r²SCAN predicts that a (101)-oriented IrCo4 surface (I4/mmm, No. 139) (film thickness 7.6 Å) (remark: doubtful: it includes the strain energy of another functional's geometry) has a surface energy of 2.48 J/m2.
GGA-PBEsol gives a (100) film of RhNi3 (~8 Å slab cut parallel to the {0001} planes of the hexagonal parent structure) a work function of 5.22 eV.
GGA-PBEsol gives a neutral Th vacancy in ThZrTiO6 (Cm) (36-atom cell, from the pure elements) a formation energy of 18.47 eV.
WC predicts that the point defect P_{Si} in a sheet of silicon carbide (SiC) (2.78% P substitution) has an electron affinity of 2.85 eV.